phonons alone in r2SCAN, at 300 K run on CuCa₂Ge₂ in C2/m finished: electron mean free path λ at room temperature (r2SCAN) = 8.6 nm